hybrid DFT (HSE06) gives the (1 0 0) face of Pd$_3$Ca$_2$Sb$_2$ (space group C2/m) (14.9 Å thick film) (remark: doubtful: it includes the strain energy of another functional's geometry) a surface formation energy of 0.74 J/m^2.

hybrid DFT (HSE06) predicts that the (1 0 0) face of Ti$_3$ZrN$_4$ (space group I4/mmm) (8.6 Å thick film) has a WF of 2.26 eV.